rhombohedral Cd3HgZn4Se8 (R3m) (P = 6 GPa) was studied in r2SCAN, where its electron effective mass equals 0.10 electron masses.